First-principles data

amorphous indium tungsten oxide (In:W = 5:1 in atomic ratio) with interstitial hydrogen, 165-atom sample no. 1
functional: DFT-r2SCAN
remark: a learned potential made the glass; the activation energy is too high, to judge by measurements on In-Ga-Zn oxides
long-range migration barrier from the deepest site (charge +1): 1.40 eV

conversion of adsorbed Mo(acac)3 into adsorbed Mo(CH₃C(O)CC(CH₃)O)(acac)2 plus adsorbed H on Mo(110) covered beforehand with 3.4 C₂H₅ per nm², 1.75 nm² cell, acac: acetylacetonate
functional: RPBE//rev-vdW-DF2
remark: the reactant is unbound in this method, so this means little
activation barrier from the adsorbed reactant: 0.16 eV